Simulation summary

Calculations on orthorhombic FeSeS in P2_12_12, No. 18 (2 + 2 superlattice) with PET-OMat-S+D3(BJ) (machine-learned potential) yield a formation enthalpy of -0.57 eV atom⁻¹.
With r²SCAN, we obtain for monoclinic ZrHfS2TeSe in Pm, No. 6 (2 + 2 superlattice) (remark: doubtful: it includes the strain energy of another functional's geometry) a formation enthalpy of -1.53 eV atom⁻¹.